According to r2SCAN with a full core hole, an O atom (neighbours Zn at 1.97 Å (which has 4 O), Zn at 2.00 Å (4 O), Zn at 2.03 Å (4 O), Zn at 2.15 Å (4 O); 2.53 Å from the defect) at an O vacancy (charge +2; the missing O was bonded to 4 Zn; nearest metals Zn at 2.2 Å, Zn at 2.4 Å, Zn at 2.5 Å, Zn at 2.8 Å and Zn at 3.5 Å) in amorphous indium zinc oxide with an atomic In:Zn ratio of 1:3 (remark: such values missed their lab check; a learned potential made the glass) has an O K-edge absorption onset shift relative to the same atom without the defect of 0.08 eV and a shift of the intensity-weighted mean energy of the O K-edge absorption vs. the same atom with the defect absent of -0.03 eV.

At the LAK with a full core hole on r2SCAN geometries level, an O atom (of a hydroxyl; neighbours Zn at 1.94 Å (which has 4 O), In at 2.29 Å (5 O), In at 2.33 Å (6 O); H at 0.969 Å; 0.97 Å from the defect) at interstitial H (charge +1; as a hydroxyl; nearest metals Zn at 2.3 Å, Zn at 2.5 Å, In at 2.6 Å, In at 2.8 Å and In at 2.8 Å) in amorphous InGaZnO_x (In/Ga/Zn molar ratio 3/1/1) (remark: such values missed their lab check; a learned potential made the glass; includes a lasting rearrangement of the glass) shows an O K-edge absorption onset shift relative to the same atom without the defect of 1.31 eV and a shift of the intensity-weighted mean energy of the O K-edge absorption vs. the same atom with the defect absent of 1.08 eV.

According to r2SCAN with half a core hole, an O atom (neighbours Ga at 1.86 Å (which has 4 O), In at 2.02 Å (4 O), In at 2.34 Å (5 O); 1.7 Å from the defect) at an O vacancy (charge +2; the missing O was bonded to 2 In and 1 Ga; nearest metals In at 1.6 Å, Ga at 2.6 Å, In at 2.6 Å, Ga at 3.1 Å and Ga at 3.6 Å) in amorphous indium gallium oxide with an atomic In:Ga ratio of 1:2 (remark: such values missed their lab check; a learned potential made the glass; includes a lasting rearrangement of the glass) has an O K-edge absorption onset shift relative to the same atom without the defect of 0.55 eV and a shift of the intensity-weighted mean energy of the O K-edge absorption vs. the same atom with the defect absent of 0.18 eV.

At the r2SCAN with a full core hole level, an O atom (neighbours Zn at 1.92 Å (which has 4 O), Ga at 2.07 Å (5 O), Zn at 2.24 Å (5 O), In at 2.30 Å (5 O), In at 2.34 Å (5 O); 2.88 Å from the defect) at an O vacancy (charge +2; the missing O was bonded to 3 In and 1 Zn; nearest metals In at 2.3 Å, In at 2.3 Å, In at 2.4 Å, Zn at 2.8 Å and Zn at 3.3 Å) in amorphous In-Ga-Zn oxide (In:Ga:Zn = 2:1:3) (remark: such values missed their lab check; a learned potential made the glass) shows an O K-edge absorption onset shift relative to the same atom without the defect of -0.01 eV and a shift of the intensity-weighted mean energy of the O K-edge absorption vs. the same atom with the defect absent of 0.12 eV.

At the LAK with a full core hole on r2SCAN geometries level, an O atom (neighbours In at 2.11 Å (which has 5 O), In at 2.14 Å (5 O), In at 2.20 Å (5 O); 3.22 Å from the defect) at an O vacancy (charge +2; the missing O was bonded to 3 In; nearest metals In at 2.3 Å, In at 2.5 Å, In at 3.0 Å, In at 3.6 Å and In at 3.7 Å) in amorphous indium zinc oxide with an atomic In:Zn ratio of 5:1 (remark: such values missed their lab check; a learned potential made the glass; includes a lasting rearrangement of the glass) shows an O K-edge absorption onset shift relative to the same atom without the defect of -0.74 eV and a shift of the intensity-weighted mean energy of the O K-edge absorption vs. the same atom with the defect absent of 0.27 eV.

At the r2SCAN with a full core hole level, an O atom (neighbours Ga at 1.89 Å (which has 4 O), Ga at 1.91 Å (4 O), Ga at 1.98 Å (4 O); 1.68 Å from the defect) at an O vacancy (charge +2; the missing O was bonded to 1 In and 2 Ga; nearest metals Ga at 1.6 Å, Ga at 2.1 Å, In at 2.3 Å, In at 3.3 Å and Zn at 3.6 Å) in a-InGaZnO4 (cooling rate 270 K/ps) (remark: such values missed their lab check; a learned potential made the glass; includes a lasting rearrangement of the glass) shows an O K-edge absorption onset shift relative to the same atom without the defect of 0.10 eV and a shift of the intensity-weighted mean energy of the O K-edge absorption vs. the same atom with the defect absent of -0.43 eV.

According to r2SCAN with half a core hole, an O atom (neighbours Ga at 1.83 Å (which has 4 O), Zn at 1.85 Å (3 O), Zn at 2.01 Å (4 O); 2.59 Å from the defect) at an O vacancy (charge 0; the missing O was bonded to 2 Ga and 1 Zn; nearest metals Ga at 1.5 Å, Ga at 1.6 Å, Zn at 2.4 Å, Ga at 3.3 Å and Zn at 3.5 Å) in amorphous InGaZnO_x (In/Ga/Zn molar ratio 1/3/6) (remark: such values missed their lab check; a learned potential made the glass) has an O K-edge absorption onset shift relative to the same atom without the defect of -0.54 eV and a shift of the intensity-weighted mean energy of the O K-edge absorption vs. the same atom with the defect absent of -0.19 eV.

At the LAK with a full core hole on r2SCAN geometries level, an O atom (neighbours Ga at 1.83 Å (which has 4 O), Ga at 1.89 Å (4 O), Ga at 2.14 Å (5 O); 1.45 Å from the defect) at an O vacancy (charge +2; the missing O was bonded to 1 In and 2 Ga; nearest metals Ga at 1.7 Å, Ga at 2.3 Å, In at 2.5 Å, Ga at 3.0 Å and Ga at 3.2 Å) in amorphous indium gallium oxide with an atomic In:Ga ratio of 1:5 (remark: such values missed their lab check; a learned potential made the glass) shows an O K-edge absorption onset shift relative to the same atom without the defect of -0.51 eV and a shift of the intensity-weighted mean energy of the O K-edge absorption vs. the same atom with the defect absent of -0.42 eV.

According to r2SCAN with half a core hole, an O atom (neighbours Ga at 1.83 Å (which has 4 O), Ga at 1.90 Å (4 O), Zn at 1.98 Å (4 O); 3.75 Å from the defect) at an O vacancy (charge 0; the missing O was bonded to 2 Ga and 2 Zn; nearest metals Ga at 1.2 Å, Ga at 1.6 Å, Zn at 2.4 Å, Zn at 2.4 Å and Zn at 3.4 Å) in amorphous gallium zinc oxide with an atomic Ga:Zn ratio of 1:1 (remark: such values missed their lab check; a learned potential made the glass) has an O K-edge absorption onset shift relative to the same atom without the defect of -0.39 eV and a shift of the intensity-weighted mean energy of the O K-edge absorption vs. the same atom with the defect absent of 0.56 eV.

At the r2SCAN with a full core hole level, an O atom (neighbours Ga at 1.90 Å (which has 4 O), In at 2.28 Å (5 O), In at 2.34 Å (6 O), In at 2.35 Å (5 O); 2.48 Å from the defect) at an O vacancy (charge 0; the missing O was bonded to 4 In; nearest metals In at 1.7 Å, In at 2.1 Å, In at 2.1 Å, In at 2.3 Å and Ga at 3.3 Å) in amorphous In-Ga-Zn oxide (In:Ga:Zn = 3:2:1) (remark: such values missed their lab check; a learned potential made the glass) shows an O K-edge absorption onset shift relative to the same atom without the defect of -0.41 eV and a shift of the intensity-weighted mean energy of the O K-edge absorption vs. the same atom with the defect absent of -0.13 eV.

At the r2SCAN with a full core hole level, an O atom (of a hydroxyl; neighbours Zn at 1.91 Å (which has 4 O), In at 2.30 Å (6 O); H at 0.976 Å; 0.98 Å from the defect) at interstitial H (charge +1; as a hydroxyl; nearest metals Zn at 2.4 Å, In at 2.6 Å, In at 2.8 Å, In at 2.9 Å and In at 3.0 Å) in amorphous indium zinc oxide with an atomic In:Zn ratio of 2:1 (remark: such values missed their lab check; a learned potential made the glass; the structure isn't a minimum in HSE06) shows an O K-edge absorption onset shift relative to the same atom without the defect of 1.68 eV and a shift of the intensity-weighted mean energy of the O K-edge absorption vs. the same atom with the defect absent of 1.38 eV.

At the r2SCAN with half a core hole level, an O atom (neighbours Zn at 1.92 Å (which has 4 O), Zn at 1.97 Å (4 O), Zn at 2.03 Å (3 O), Zn at 2.04 Å (4 O); 3.44 Å from the defect) at an O vacancy (charge 0; the missing O was bonded to 4 Zn; nearest metals Zn at 1.6 Å, Zn at 1.9 Å, Zn at 1.9 Å, Zn at 3.0 Å and In at 3.6 Å) in amorphous InGaZnO_x (In/Ga/Zn molar ratio 1/1/4) (remark: such values missed their lab check; a learned potential made the glass) shows an O K-edge absorption onset shift relative to the same atom without the defect of -0.30 eV and a shift of the intensity-weighted mean energy of the O K-edge absorption vs. the same atom with the defect absent of -0.37 eV.

At the LAK with a full core hole on r2SCAN geometries level, an O atom (of a hydroxyl; neighbours Ga at 1.92 Å (which has 4 O), Zn at 2.01 Å (4 O), Zn at 2.28 Å (5 O); H at 1.025 Å; 1.02 Å from the defect) at interstitial H (charge +1; as a hydroxyl; nearest metals Ga at 2.2 Å, Ga at 2.4 Å, Zn at 2.5 Å, Zn at 2.7 Å and Zn at 2.9 Å) in amorphous gallium zinc oxide with an atomic Ga:Zn ratio of 1:2 (remark: such values missed their lab check; a learned potential made the glass) shows an O K-edge absorption onset shift relative to the same atom without the defect of 1.68 eV and a shift of the intensity-weighted mean energy of the O K-edge absorption vs. the same atom with the defect absent of 0.76 eV.

At the LAK with a full core hole on r2SCAN geometries level, an O atom (neighbours Ga at 1.85 Å (which has 5 O), Ga at 1.89 Å (4 O), Ga at 1.90 Å (5 O); 2.39 Å from the defect) at an O vacancy (charge +2; the missing O was bonded to 4 Ga; nearest metals Ga at 2.0 Å, Ga at 2.1 Å, Ga at 2.5 Å, Ga at 2.7 Å and Ga at 3.1 Å) in amorphous Ga2O3 (remark: such values missed their lab check; a learned potential made the glass) shows an O K-edge absorption onset shift relative to the same atom without the defect of 0.49 eV and a shift of the intensity-weighted mean energy of the O K-edge absorption vs. the same atom with the defect absent of 0.25 eV.

According to r2SCAN with half a core hole, an O atom (of a hydroxyl; neighbours Ga at 1.93 Å (which has 4 O), Ga at 1.98 Å (5 O); H at 1.003 Å; 1.0 Å from the defect) at interstitial H (charge +1; as a hydroxyl; nearest metals Ga at 2.3 Å, Ga at 2.4 Å, Ga at 2.7 Å, Ga at 3.0 Å and Ga at 3.0 Å) in amorphous In-Ga-Zn oxide (In:Ga:Zn = 1:4:1) (remark: such values missed their lab check; a learned potential made the glass) has an O K-edge absorption onset shift relative to the same atom without the defect of 1.65 eV and a shift of the intensity-weighted mean energy of the O K-edge absorption vs. the same atom with the defect absent of 1.19 eV.

At the r2SCAN with a full core hole level, a hydroxyl's O at interstitial H (charge +1) in amorphous InGaZnO_x (In/Ga/Zn molar ratio 4/1/1) (remark: such values missed their lab check; a learned potential made the glass; some sites aren't minima in HSE06; some sites include a lasting rearrangement of the glass) shows an O K-edge XANES onset shift vs. the same atom without the defect (max of 30 sites) of 2.31 eV, a spread (1 s.d.) of the X-ray absorption onset shift at the oxygen K edge among 30 sites of 0.34 eV, a mean O K-edge threshold shift with respect to the defect-free structure at the same site, 4 sites bonded to 2 In of 1.94 eV, a mean change in the oxygen K-edge X-ray absorption onset energy of the same atom on introducing the defect (4 sites coordinated to 2 In and 1 Ga) of 1.94 eV, a mean change in the oxygen K-edge X-ray absorption onset energy of the same atom on introducing the defect (6 sites coordinated to 2 In and 1 Zn) of 1.81 eV and a mean O K-edge threshold shift with respect to the defect-free structure at the same site, 11 sites bonded to 3 In of 1.91 eV.